Calculated properties

Q: What does DFT (r2SCAN) give for a random solid solution of ZrIr$_{0.75}$Mn$_{0.25}$Ge (space group Pnma, no. 62)?
A: The cell volume per atom is 16.8 Å³/atom.